DFT results

When SrBi$_2$O$_4$ in C2/m is calculated with optB88-vdW, the computed E$_g$ is 2.7 eV.
When GaAlB$_2$N$_4$ in R3m (at 9 GPa) is calculated with PBEsol, the average volume per atom is 8 Å³/atom.
We ran r²SCAN+SOC on InAl$_2$NAs$_2$ in Cm and found that its average volume per atom is 19 Å³/atom.
We ran PBEsol on TaV2 in I4/mmm (on the lattice of ZrV2) and found that its average DOS within approximately ±0.2 eV of the Fermi level is 1.617 states/eV per atom, its ⟨v$_F$⟩ is 3.229 10⁵ m/s, its Drude plasma energy ħω_p averaged over directions is 5.641 eV, its bare in-plane plasma frequency ω$_p$,ab is 6.173 eV, its c-axis unscreened plasma energy is 4.388 eV and its ρ$_{0λ}$ averaged over transport directions is 5.813 10⁻¹⁶ Ω m².
We ran r2SCAN on Hg$_2$Zn$_4$S$_3$Se$_3$ in P3m1 (+1% uniaxial strain along [0001]) and found that its computed E$_g$ is 0.9 eV.
We ran HSE06+BSE on lithium hexafluorogermanate in P$\bar{3}$1m (on the lattice of Li2SnF6) and found that its E$_b$ (lowest direct exciton) is 3.021 eV, its E$_X$ (lowest bright state) is 6.139 eV and its real part of the complex refractive index at 589 nm with excitonic effects is 1.501.
When Sc$_3$Ga$_2$N$_5$ in C2/m is calculated with PBEsol, the static dielectric constant is 59.
When In$_3$AlP$_2$Sb$_2$ in Cmm2 is calculated with PET-OMAD-S (machine-learned potential), the softest optical mode frequency at q = 0 (negative if unstable) is 43.42 1/cm, the κ$_l$,avg (300 K) is 9.806 W/mK and the mean κ$_{lat}$ of the monoisotopic crystal at T = 300 K is 9.853 W/mK.
We ran HSE06 on Ga$_2$STe$_2$ in I4$_1$md and found that its computed E$_g$ is 1.7 eV.
We ran LDA on VRuIrGa in F-43m and found that its average volume per atom is 13 Å³/atom.
When hafnium(IV) selenide in R$\bar{3}$m (+3% biaxial strain in the (0001) plane, other dimensions held) is calculated with SCAN+rVV10, the computed E$_g$ is 0.9 eV. In experiments on unstrained HfSe2 (phase not stated), the band gap is 1.13 eV (single crystal, 298 K, indirect, E perpendicular to c, optical transmission).
When Cu$_2$CdGeS$_3$Se in Cm is calculated with LC-ωPBE, the computed E$_g$ is 6.2 eV.
When ScZn$_2$NiB in P4/mmm is calculated with HSE06, the average volume per atom is 14 Å³/atom.
We ran MS2 on SrPt3Ag2 in P6/mmm (remark: doubtful: it includes the strain energy of another functional's geometry) and found that its formation energy from the elements is -0.4 eV per atom.
We ran r2SCAN on SnTaNbO$_6$ in Cm (+0.5% biaxial strain in the (001) plane) (remark: without LO-TO splitting) and found that its top zone-centre optical mode is 846 1/cm.
When AgCaScF$_6$ in P3 is calculated with PBEsol, the electron effective mass m* is 0.68 m_e.